Calculated properties

Compound	Symmetry	Case	Functional	Remark	Result
TaMo7	P4/mmm	-	MACE-MPA-0 (machine-learned potential)	-	average volume per atom 16.0 Å³ per atom
HgZnGe2Bi4	I-4	-	PBEsol	-	E_form 0.19 eV/atom
LiScPtSi	F-43m	+2% biaxial strain in the (001) plane, other dimensions held	SevenNet-l3i5 (machine-learned potential)	-	strain-induced change in total energy 7.831 meV per atom; mean biaxial stress (tension positive) 3.936 GPa
Sc2ZnIn	P4/mmm	-	r²SCAN	-	E_form -0.50 eV/atom
Sc5Co4Pt	P4/mmm	-	r²SCAN	without LO-TO splitting	ω_max(Γ) 307 1/cm
LiYTe2	I4_1/amd	-	TASK	-	hole effective mass m_h* harmonically averaged over directions 0.395 m₀
MgZn4Se3Te2	R3m	-2% biaxial strain in the (0001) plane	LDA	-	strain-induced change in total energy 7.255 meV per atom; mean biaxial stress (tension positive) -2.403 GPa
Li6PO5Cl	F-43m	-	AFQMC	-	cohesion energy 4.600 eV/atom